Calculated properties

antiperovskite Sr3SbN [Pm-3m] was studied in r2SCAN+rVV10, where its conduction-band effective mass equals 0.29 m_e.
Ba3SrO4 [Pm-3m] was studied in DFT (r2SCAN), where its conduction-band effective mass equals 0.51 m_e.
HfS [I41md] was studied in DFT (r2SCAN), where its conduction-band effective mass equals 0.34 m_e.
Ba2HfOS3 [Immm] was studied in DFT (r2SCAN), where its conduction-band effective mass equals 0.64 m_e.
Ac2GeI2 [P-3m1] was studied in r2SCAN+rVV10, where its conduction-band effective mass equals 0.41 m_e.
Within r2SCAN+rVV10, CsTbS2 [R-3m] is found to have a conduction-band effective mass of 0.47 m_e.
Within r2SCAN+U, FrFe(SO4)2 [P-3] is found to have a conduction-band effective mass of 8.80 m_e.
Within DFT (r2SCAN), BaBi7Ti6O24 [P1] is found to have a conduction-band effective mass of 2.90 m_e.
alpha-HfNI was studied in r2SCAN+rVV10, where its conduction-band effective mass equals 0.45 m_e.
Within DFT (r2SCAN), K2EuIO6 [Fm-3m] is found to have a conduction-band effective mass of 4.60 m_e.
Within r2SCAN+U, NiMn3Cr2(PO4)6 [P1] is found to have a conduction-band effective mass of 12.00 m_e.
SrBi2Ta2O9 [Cmc21] was studied in r2SCAN+rVV10, where its conduction-band effective mass equals 0.98 m_e.
Within r2SCAN+rVV10, RbNaPbCl6 [P312] is found to have a conduction-band effective mass of 1.60 m_e.
Within r2SCAN+U, Sr4Fe3IrO12 [P4/m] is found to have a conduction-band effective mass of 0.91 m_e.
Within DFT (r2SCAN), Sr3Sm2UN6 [C2/m] is found to have a conduction-band effective mass of 2.20 m_e.
FrIBr2 [R-3m] was studied in r2SCAN+rVV10, where its conduction-band effective mass equals 0.79 m_e.